HSE12 run on WC-type NbN [P-6m2] finished: D(E) averaged from about 0.2 eV below to about 0.2 eV above EF = 0.024 states/eV per atom
optB86b-vdW run on Ga6MgSc [P4/mmm, no. 123] finished: D(E) averaged from about 0.2 eV below to about 0.2 eV above EF = 0.476 states/eV per atom
optB88-vdW run on Rh2TaZr [P4/mmm, no. 123] finished: D(E) averaged from about 0.2 eV below to about 0.2 eV above EF = 0.859 states/eV per atom, Fermi-surface average of vF = 3.340 10⁵ m/s
r2SCAN+D3(BJ)+SOC run on Pt3Sb [P63/mmc, no. 194], on the lattice of Rh3Sb finished: D(E) averaged from about 0.2 eV below to about 0.2 eV above EF = 0.614 states/eV per atom
OFR2 run on W2RuPt [Pmmm] finished: D(E) averaged from about 0.2 eV below to about 0.2 eV above EF = 0.563 states/eV per atom, Fermi-surface average of vF = 5.089 10⁵ m/s
DFT (r2SCAN) run on Cr3FeMo2 [R-3m, no. 166], +3% uniaxial strain along [11-20], other dimensions held finished: D(E) averaged from about 0.2 eV below to about 0.2 eV above EF = 1.430 states/eV per atom, strain energy per atom = 14.23 meV atom⁻¹, uniaxial stress (+ tensile, − compressive) = 11.59 GPa
DFT (r2SCAN) run on beta-B2Mo [R-3m, no. 166], at 2.5 GPa finished: D(E) averaged from about 0.2 eV below to about 0.2 eV above EF = 0.296 states/eV per atom
DFT (r2SCAN) run on Ir3NbW2 [P4/mmm, no. 123] finished: D(E) averaged from about 0.2 eV below to about 0.2 eV above EF = 0.560 states/eV per atom, free-carrier plasma energy averaged over all directions = 7.201 eV, basal-plane Drude plasma energy ħω_p = 7.788 eV, bulk resistivity × MFP, directional mean = 7.448 10⁻¹⁶ Ω m², basal-plane ρλ = 6.236 10⁻¹⁶ Ω m²
DFT (r2SCAN) run on AuFe4Zr [F-43m, no. 216] finished: D(E) averaged from about 0.2 eV below to about 0.2 eV above EF = 0.451 states/eV per atom, spin polarization P close to the Fermi level = -21.15 %, max. atomic spin moment ms = 2.652 Bohr magnetons
DFT (r2SCAN) run on Ti6AgSn2 [P-62m] finished: D(E) averaged from about 0.2 eV below to about 0.2 eV above EF = 0.954 states/eV per atom
optPBE-vdW run on AuInNi2 [P4/mmm, no. 123], on the lattice of Pd2AuIn finished: D(E) averaged from about 0.2 eV below to about 0.2 eV above EF = 0.459 states/eV per atom, max. atomic spin moment ms = 0.000 Bohr magnetons
DFT (PBEsol) run on Zr2NiIn [P4/mmm] (remark: doubtful) finished: D(E) averaged from about 0.2 eV below to about 0.2 eV above EF = 1.021 states/eV per atom
DFT (r2SCAN) run on AgPt2Y [I4/mmm, no. 139] finished: D(E) averaged from about 0.2 eV below to about 0.2 eV above EF = 0.280 states/eV per atom, Fermi-surface average of vF = 7.361 10⁵ m/s, free-carrier plasma energy averaged over all directions = 4.942 eV, basal-plane Drude plasma energy ħω_p = 4.966 eV, unscreened plasma frequency along c = 4.895 eV, bulk resistivity × MFP, directional mean = 16.70 10⁻¹⁶ Ω m²
DFT (r2SCAN) run on ordered Cu3In0.5Ga0.5 [P-6m2, no. 187] finished: D(E) averaged from about 0.2 eV below to about 0.2 eV above EF = 0.298 states/eV per atom
DFT (PBEsol) run on GaInYZr [F-43m, no. 216] finished: D(E) averaged from about 0.2 eV below to about 0.2 eV above EF = 1.162 states/eV per atom, Fermi-surface average of vF = 2.996 10⁵ m/s
WC run on Cu2FePd [P4mm, no. 99], +2% uniaxial strain along [100] finished: D(E) averaged from about 0.2 eV below to about 0.2 eV above EF = 0.608 states/eV per atom, Fermi-surface average of vF = 4.117 10⁵ m/s, spin polarization P close to the Fermi level = -48.59 %, max. atomic spin moment ms = 2.865 Bohr magnetons
TM run on BNiRh2Sc [P4/mmm, no. 123], +3% biaxial strain in the (110) plane finished: D(E) averaged from about 0.2 eV below to about 0.2 eV above EF = 0.070 states/eV per atom, avg. in-plane stress (+ = tension) = 9.796 GPa
DFT (LDA) run on AuCa2 [I4/mmm, no. 139], on the lattice of Ca2Rh (remark: doubtful) finished: D(E) averaged from about 0.2 eV below to about 0.2 eV above EF = 0.656 states/eV per atom
hybrid DFT (HSE06) run on AlHg3La [I4mm, no. 107] finished: D(E) averaged from about 0.2 eV below to about 0.2 eV above EF = 0.340 states/eV per atom
DFT (r2SCAN) run on Ga3In2Bi5 [I-4m2], +2.4% biaxial strain in the (100) plane, other dimensions held finished: D(E) averaged from about 0.2 eV below to about 0.2 eV above EF = 0.098 states/eV per atom, strain energy per atom = 10.85 meV atom⁻¹, avg. in-plane stress (+ = tension) = 1.980 GPa
DFT (LDA) run on Si3C [R3m], at 7.5 GPa finished: D(E) averaged from about 0.2 eV below to about 0.2 eV above EF = 0.230 states/eV per atom, Fermi-surface average of vF = 8.935 10⁵ m/s
r2SCAN+rVV10 run on ordered PbGe0.2Sn0.8 [I-4m2, no. 119], at 4 GPa finished: D(E) averaged from about 0.2 eV below to about 0.2 eV above EF = 0.144 states/eV per atom
DFT (r2SCAN) run on BiCuO4 [Cmmm, no. 65], -0.5% biaxial strain in the (001) plane finished: D(E) averaged from about 0.2 eV below to about 0.2 eV above EF = 0.380 states/eV per atom, strain energy per atom = 0.425 meV atom⁻¹, avg. in-plane stress (+ = tension) = -1.235 GPa
hybrid DFT (HSE06) run on AuLaY4 [P4/mmm, no. 123] (remark: doubtful: it relaxed to a cell whose proportions differ from the given one's by over 8%) finished: D(E) averaged from about 0.2 eV below to about 0.2 eV above EF = 1.175 states/eV per atom, Voigt–Reuss–Hill shear modulus = 22.16 GPa, VRH-averaged elastic modulus E = 56.71 GPa, C11 = 77.21 GPa, C12 = 28.19 GPa, C13 = 29.26 GPa
vdW-DF3-opt2 run on MgNi2Cu3 [P6/mmm] finished: D(E) averaged from about 0.2 eV below to about 0.2 eV above EF = 0.501 states/eV per atom
PBEsol+SOC run on MoNbPtTi [F-43m, no. 216], on the lattice of TiNbMoCo finished: D(E) averaged from about 0.2 eV below to about 0.2 eV above EF = 0.874 states/eV per atom
HISS run on InY2Zn [P4/mmm, no. 123], -1.2% uniaxial strain along [001] finished: D(E) averaged from about 0.2 eV below to about 0.2 eV above EF = 0.481 states/eV per atom, Fermi-surface average of vF = 5.080 10⁵ m/s, strain energy per atom = 0.832 meV atom⁻¹, uniaxial stress (+ tensile, − compressive) = -0.906 GPa
r2SCAN+D3(BJ) run on F5Se2Si [C2/m, no. 12], +0.75% shear strain between [100] and [010] finished: D(E) averaged from about 0.2 eV below to about 0.2 eV above EF = 0.111 states/eV per atom, strain energy per atom = 0.090 meV atom⁻¹, shear stress = 0.245 GPa
DFT (LDA) run on C4NbTaTi2 [P4mm, no. 99] finished: D(E) averaged from about 0.2 eV below to about 0.2 eV above EF = 0.265 states/eV per atom
PBEsol+SOC run on Sn2GeSi [C2], +2.4% uniaxial strain along [100] finished: D(E) averaged from about 0.2 eV below to about 0.2 eV above EF = 0.032 states/eV per atom
DFT (r2SCAN) run on CdO6PtSn2 [Cmmm, no. 65], at 6 GPa finished: D(E) averaged from about 0.2 eV below to about 0.2 eV above EF = 0.055 states/eV per atom
DFT (r2SCAN) run on NbNiSi2 [P4/nmm, no. 129] finished: D(E) averaged from about 0.2 eV below to about 0.2 eV above EF = 0.396 states/eV per atom, spin polarization P close to the Fermi level = -23.78 %, max. atomic spin moment ms = 0.434 Bohr magnetons